Computed values

Crystal; Symmetry; Case; Theory; Remark; Result
monoclinic HfO2; P21/c; Si on Hf's site next to Si on Hf's site, charge -1, spin 1/2, about C1 symmetry, nucleus: O with 3 Hf at 2.11 to 2.21 Å, 2.59 Å from the atom with the most spin; r2SCAN on HSE06 geometries; "this charge is never the stable one; in a test radical the isotropic part was over 25% off the all-electron value"; "isotropic ¹⁷O HFCC -43.5 MHz; ¹⁷O dipolar hyperfine coupling T (A∥ = a_iso + 2T) -6.72 MHz"
sapphire (alumina); -; gallium–zinc complex (Ga_Al–Zn_Al), charge +1, spin 1, about C1 symmetry, nucleus: O with 3 Al at 1.89 to 2.03 Å and 1 Zn at 2.23 Å, with the most spin; DD-PBE0 on HSE06 geometries; HSE06, which gave the structure, may spread the hole too far; "isotropic ¹⁷O HFCC -22.2 MHz; ¹⁷O dipolar hyperfine coupling T (A∥ = a_iso + 2T) -53.8 MHz; eQV_zz/h at the ¹⁷O nucleus -12.0 MHz; ∫(ρ↑ − ρ↓) dV over the atom's Voronoi cell 0.668 electrons"
monoclinic zirconia; P21/c; lanthanum–titanium complex (La_Zr–Ti_Zr), charge 0, spin 1/2, about C1 symmetry, nucleus: O with 1 O at 2.16 Å and 3 Zr at 2.16 to 2.20 Å, with the most spin; PBEsol on HSE06 geometries; a lower, rearranged state exists; "isotropic ¹⁷O HFCC -40.7 MHz; ¹⁷O dipolar hyperfine coupling T (A∥ = a_iso + 2T) -81.4 MHz; eQV_zz/h at the ¹⁷O nucleus -7.21 MHz; ∫(ρ↑ − ρ↓) dV over the atom's Voronoi cell 0.519 electrons"
HZO; Pc; tungsten at the hafnium position, polar orthorhombic phase, Hf and Zr in alternate (001) planes, charge 0, spin 1, about C1 symmetry, nucleus: O with 1 Hf at 2.05 Å, 1 W at 2.12 Å and 1 Zr at 2.13 Å, 2.12 Å from the atom with the most spin; HSE06; -; "isotropic ¹⁷O HFCC 0.64 MHz; ¹⁷O dipolar hyperfine coupling T (A∥ = a_iso + 2T) 1.85 MHz; eQV_zz/h at the ¹⁷O nucleus 2.47 MHz; asymmetry parameter η 0.89; ∫(ρ↑ − ρ↓) dV over the atom's Voronoi cell 0.057 electrons; p-orbital spin population in the atom's PAW sphere 0.012 electrons"